Calculated properties

compound  space group  measured  functional  bulk modulus [GPa]
PtMn3  #223  PtMn3 (Pm-3m): bulk modulus = 111 GPa  SevenNet-l3i5 (machine-learned potential)  121